## Sn5As4P [I4/mmm], (110) surface, 11.3 Å film
DFT (r2SCAN) results
surface energy: 0.4 J/m²

## (010) IrYGe surface [Pnma, no. 62], 6.4 Å film
PET-MAD-S 1.6 (machine-learned potential) results
surface energy: 1.7 J/m²

## (110) Mo3V5 surface [P4/mmm, no. 123], 10.7 Å film
MACE-MPA-0 (machine-learned potential) results
surface energy: 2.7 J/m²

## (010) AlNi2P surface [P2_1/c, no. 14], 5.4 Å film
hybrid DFT (HSE06) results
remark: doubtful: it includes the strain energy of another functional's geometry
surface energy: 1.5 J/m²

## (110) Cu4Pt surface [I4/mmm, no. 139], 7.7 Å film
SevenNet-l3i5 (machine-learned potential) results
surface energy: 1.7 J/m²

## (010) Rh6VMg5 surface [Cmmm, no. 65], 19.4 Å film
r2SCAN+rVV10 results
remark: doubtful: it includes the strain energy of another functional's geometry
surface energy: 1.8 J/m²

## TiTaCu [P4/nmm], (100) surface, 8.0 Å film
hybrid DFT (HSE06) results
remark: doubtful: it includes the strain energy of another functional's geometry
surface energy: 2.3 J/m²

## (010) tungsten diarsenide surface [Cmc2_1, no. 36], 5.9 Å film
DFT (r2SCAN) results
surface energy: 0.9 J/m²

## (010) Lu2S2Te surface [Immm, no. 71], 7.8 Å film
r2SCAN+D3(BJ)-ATM+SOC results
remark: doubtful: it includes the strain energy of another functional's geometry
surface energy: 0.6 J/m²

## (11-20) Al6Cu2AgNi surface [P3m1, no. 156], 4.1 Å film
DFT (PBEsol) results
surface energy: 1.3 J/m²

## (010) Ir5Ta surface [Cmmm, no. 65], 5.8 Å film
DFT (PBEsol) results
surface energy: 3.0 J/m²

## (100) ordered In0.5Al0.5As0.5Sb0.5 surface [Pmn2_1, no. 31], 15.1 Å film
hybrid DFT (HSE06) results
surface energy: 0.5 J/m²

## (100) SnInPd3 surface [C2/m, no. 12], 4.9 Å film
DFT (PBEsol) results
surface energy: 1.0 J/m²

## (110) Cu2NiPd3 surface [P4/mmm, no. 123], 6.2 Å film
rev-vdW-DF2+SOC results
remark: doubtful: it includes the strain energy of another functional's geometry
surface energy: 1.8 J/m²

## (100) NiDy2BaO5 surface [Immm, no. 71], 7.5 Å film
MACE-MPA-0 (machine-learned potential) results
surface energy: 1.2 J/m²

## RaAg2SiSe4 [I222], (001) surface, 4.2 Å film
PET-MAD-S 1.6 (machine-learned potential) results
remark: doubtful
surface energy: 0.4 J/m²

## (110) Ni2LaGeSb surface [P4/nmm, no. 129], 8.6 Å film
PET-OMat-S (machine-learned potential) results
surface energy: 1.0 J/m²

## (010) RbFr4Br5 surface [Immm, no. 71], 10.9 Å film
PET-MAD-S 1.6+D3(BJ) (machine-learned potential) results
surface energy: 0.1 J/m²

## ScCoCuIn [F-43m], (110) surface, 4.4 Å film
DFT (r2SCAN) results
remark: doubtful: it includes the strain energy of another functional's geometry
surface energy: 1.5 J/m²

## (100) Ni6GeTe2 surface [I4mm, no. 107], 7.4 Å film
SevenNet-l3i5 (machine-learned potential) results
surface energy: 0.8 J/m²

## (101) W3B2 surface [P4/mbm, no. 127], 9.7 Å film
PET-MAD-S 1.6 (machine-learned potential) results
surface energy: 3.5 J/m²

## (100) ordered Ga0.4Al0.6P surface [C2, no. 5], 4.3 Å film
DFT (PBEsol) results
surface energy: 1.2 J/m²

## (010) BiMnCa2O6 surface [C2/m, no. 12], 11.1 Å film
DFT (PBEsol) results
remark: not the ground state; doubtful
surface energy: 0.6 J/m²

## (10-10) RuScSi surface [P-62m, no. 189], 5.9 Å film
hybrid DFT (HSE06) results
remark: doubtful: it includes the strain energy of another functional's geometry
surface energy: 2.4 J/m²